* WVO4 [P-421m, #113]: DFT (r2SCAN) cell parameter a 4.712 angstrom, c lattice constant 5.590 angstrom, crystal density 7.994 g/cm^3, average nearest-neighbour interatomic distance 1.917 angstrom, minimum distance between any two atoms 1.875 angstrom
* CsRbMgMnF6 [Pmmm, #47]: mBEEF average volume per atom 15.3 A^3/atom
* Ti4C2O [C2/m, #12], (001) face, 13.9-Å-thick slab: MACE-MPA-0 (machine-learned potential) γ_surf 2.18 J m-2
* ScZn2 [P63/mmc, #194], (10-10) face, 4.5-Å-thick slab: DFT (r2SCAN) work function Φ 3.59 eV
* YRuSb2 [P4/nmm], (101) surface, 11.8 Å film: hybrid DFT (HSE06) density of states within about 0.2 eV of the Fermi energy 0.237 states/eV per atom
* Rb2PbGe2Se4 [C2/m, #12]: PET-OMat-S (machine-learned potential) B0 20 GPa
* Nb4ZnC2P [P-6m2, #187], neutral niobium-on-zinc antisite defect, pure-element reservoirs, 32-atom supercell: MS-B86bl (remark: doubtful: it includes the strain energy of another functional's geometry) E_form 1.09 eV
* Zr5Ti3N8 [P4/mmm, #123]: DFT (PBEsol) enthalpy of formation -1.87 eV per atom
* Pd6Ag5Sn [P2/m, #10], neutral silver-on-palladium antisite defect (next to 6 Ag, 4 Pd and 2 Sn), pure-element reservoirs, 24-atom supercell: DFT (PBEsol) E_form 0.31 eV
* Pd2In [Pnma, #62], (001) face, 12.4-Å-thick slab: r2SCAN+rVV10 work function Φ 4.40 eV
* Zr3Sn [Pm-3m]: DFT (PBEsol) density of states within about 0.4 eV of the Fermi energy 1.236 states/eV per atom
* BaCuS2 [P4/mmm, #123]: hybrid DFT (HSE06) calculated electronic band gap 0.00 eV
* Ag2HgGeS3Te [Cm]: DFT (r2SCAN) (remark: doubtful: the gap is so narrow that the bands may be inverted) effective mass of electrons 0.09 m_e
* ScSH [P-6m2, #187], cadmium replacing scandium, site fraction 1/8: DFT (PBEsol) calculated largest energy gap near the Fermi level 0.898 eV, calculated gap between the highest occupied and lowest unoccupied levels 0.000 eV
* Fe8Ni2In3Ga [Pm]: SOGGA11 density of states within about 0.4 eV of the Fermi energy 0.670 states/eV per atom, spin polarization near EF -4.62 %, largest on-site spin moment 2.333 Bohr magnetons
* Ba2ScTiO6 [Fm-3m, #225]: MACE-MPA-0 (machine-learned potential) enthalpy of formation -3.11 eV per atom
* AgCoCl3, neutral vacancy on the silver sublattice in a sheet, 20 atoms/cell: hybrid DFT (HSE06) (remark: not the ground state) work function Φ 7.22 eV
* HfFe6Zn6 [C2/m, #12], neutral vacancy on the iron sublattice (site 2 of 2), 26 atoms/cell: r2SCAN+rVV10 density of states within about 0.4 eV of the Fermi energy 0.605 states/eV per atom, spin polarization near EF -31.15 %, total spin magnetic moment of the cell 25.82 Bohr magnetons, largest on-site spin moment 2.774 Bohr magnetons
* Mo2CoNi2Si4 [P-3m1, #164], (10-10) face, 9.8-Å-thick slab: DFT (r2SCAN) γ_surf 1.65 J m-2
* Sc6IrSb2 [P-62m, #189], (10-10) face, 19.8-Å-thick slab: HSE12 (remark: doubtful: it includes the strain energy of another functional's geometry) γ_surf 0.93 J m-2
* fergusonite YNbO4 [C2/c, #15], lanthanum replacing niobium, site fraction 1/4: DD-r2SCANH calculated gap between the highest occupied and lowest unoccupied levels 3.269 eV, total spin magnetic moment of the cell 2 Bohr magnetons, largest on-site spin moment 0.513 Bohr magnetons
* Ce2InGe2 [P4/mbm, #127]: DFT (r2SCAN) density of states within about 0.4 eV of the Fermi energy 0.961 states/eV per atom, spin polarization near EF 49.90 %, largest on-site spin moment 0.899 Bohr magnetons
* Ta3Al2C [P4132, #213], (001) face, 8.8-Å-thick slab: DFT (r2SCAN) work function Φ 4.05 eV
* AcZnPO [P4/nmm, #129], (100) face, 6.1-Å-thick slab: DFT (PBEsol) conduction band minimum below the vacuum level 3.14 eV
* Rb3TaSe2Po2 [Fmm2, #42]: hybrid DFT (HSE06) average volume per atom 42.7 A^3/atom
* Ti2CrCo [Fm-3m], Mn substituting for Ti, 1 in 16: DFT (PBEsol) ΔE_sub 0.27 eV
* InGaAl2Sb4 [Amm2, #38], neutral vacancy on the antimony sublattice (site 2 of 6), pure-element reservoirs, 32-atom supercell: DFT (PBEsol) E_form 2.66 eV
* HfSi2 [C2/c, #15], zinc replacing silicon (next to 6 Hf and 2 Si), site fraction 1/20: OFR2 density of states within about 0.4 eV of the Fermi energy 0.212 states/eV per atom
* Pb4GeSe5 [I4, #79]: SOGGA (remark: doubtful: it includes the strain energy of another functional's geometry) enthalpy of formation -0.42 eV per atom
* SrLaRu2Si2 [P4mm, #99]: HSE12s density of states within about 0.4 eV of the Fermi energy 0.509 states/eV per atom
* TiSb4 [Cmmm, #65]: optB88-vdW (remark: doubtful: it includes the strain energy of another functional's geometry) enthalpy of formation 0.00 eV per atom
* LuSeO3F [P21/m, #11], (100) face, 8.5-Å-thick slab: hybrid DFT (HSE06) calculated Eg^dir 5.903 eV